First-principles data

* isolated Ni adatom on Al(111) under 1.5% biaxial tensile strain: r2SCAN+rVV10 energy change on exchange with a surface atom -1.210 eV
* Al adatom on Nb(100): r2SCAN+rVV10 energy change on exchange with a surface atom 0.511 eV